DFT results

Crystal; Symmetry; Case; Theory; Remark; Result; observed
TaZrTi2Si4; Pmmm, #47; -; GGA-PBE; -; average DOS within approximately ±0.2 eV of the Fermi level 0.562 states/eV per atom; -
Ag3Cu3Sn2; Pmm2; -; GGA-PBE; -; average DOS within approximately ±0.2 eV of the Fermi level 0.283 states/eV per atom; -
K2TaNbS6; P4/m, #83; 6 GPa; AM05; -; average DOS within approximately ±0.2 eV of the Fermi level 0.253 states/eV per atom; -
Fe; Fm-3m, #225; -; GGA-PBE; doubtful; "average DOS within approximately ±0.2 eV of the Fermi level 1.728 states/eV per atom; avg. Fermi velocity vF 3.556 10⁵ m/s; GH 174.1 GPa; VRH-averaged elastic modulus E 434.3 GPa; second-order elastic constant C11 428.4 GPa; second-order elastic constant C12 215.4 GPa"; "Fe (Im-3m): Young's modulus 210 GPa (welded); Fe (α, Im-3m): shear modulus 80 GPa (298 K)"
SnTe; R-3m; on the lattice of PtTe; LDA; doubtful; average DOS within approximately ±0.2 eV of the Fermi level 0.180 states/eV per atom; -
KInHf2Se6; Amm2, #38; 4 GPa; LAK; -; average DOS within approximately ±0.2 eV of the Fermi level 0.128 states/eV per atom; -
Nb2W3C2N3; Pm; -; LDA; -; average DOS within approximately ±0.2 eV of the Fermi level 0.179 states/eV per atom; -
hexagonal TiB2; -; -; GGA-PBE; -; "average DOS within approximately ±0.2 eV of the Fermi level 0.130 states/eV per atom; orientationally averaged ρλ figure of merit 23.19 10⁻¹⁶ Ω m²; basal-plane resistivity scaling figure of merit (ρ0λ) 21.13 10⁻¹⁶ Ω m²; ρλ along the c-axis 28.80 10⁻¹⁶ Ω m²"; -
Ti2ReRu; Fm-3m, #225; -; GGA-PBEsol; -; "average DOS within approximately ±0.2 eV of the Fermi level 0.745 states/eV per atom; avg. Fermi velocity vF 4.543 10⁵ m/s"; -
Ti2Nb2CoRu3; Fmmm, #69; -2.25% (100) biaxial strain; rev-vdW-DF2; doubtful; average DOS within approximately ±0.2 eV of the Fermi level 1.118 states/eV per atom; -
RuNi2Sn; Fm-3m; -; LAK; -; "average DOS within approximately ±0.2 eV of the Fermi level 1.021 states/eV per atom; avg. Fermi velocity vF 1.728 10⁵ m/s"; -
Ge2Ga2Te5; P-3m1, #164; -; rev-vdW-DF2; -; average DOS within approximately ±0.2 eV of the Fermi level 0.392 states/eV per atom; -
WP; P6_3/mmc, #194; -; GGA-PBE; -; "average DOS within approximately ±0.2 eV of the Fermi level 0.966 states/eV per atom; relative energy E_rel vs. the WC-type polymorph 679.5 meV atom⁻¹"; -
RuCoSi4; R-3m, #166; -; GGA-PBEsol; -; average DOS within approximately ±0.2 eV of the Fermi level 0.357 states/eV per atom; -
La2Bi; I4/mmm, #139; -; LDA; -; average DOS within approximately ±0.2 eV of the Fermi level 1.368 states/eV per atom; -
anti-NiAs-type NbN; -; -; r²SCAN; -; "average DOS within approximately ±0.2 eV of the Fermi level 0.174 states/eV per atom; avg. Fermi velocity vF 4.574 10⁵ m/s; GH 212.9 GPa; VRH-averaged elastic modulus E 526.7 GPa; second-order elastic constant C11 617.1 GPa; second-order elastic constant C12 223.3 GPa"; "NbN (hexagonal): Young's modulus 480 GPa; NbN (phase not stated): shear modulus 156 GPa (isotropic average)"